| Compound | Symmetry | System | Theory | Remark | Result |
|---|---|---|---|---|---|
| VHfTaS6 | P3m1 | - | PBE+D3(BJ) | - | volume per atom 18.8 Å³/atom |
| Al3P2As | P3m1 | - | revPBE+D3(BJ) | without LO-TO splitting | highest Γ-point phonon frequency 462 1/cm |
| trigonal GaBNAs | P3m1 | - | rev-vdW-DF2 | - | volume per atom 14.2 Å³/atom |
| InBiPF | - | sheet | DFT-PBEsol | doubtful | E_vac − E_CBM 4.86 eV |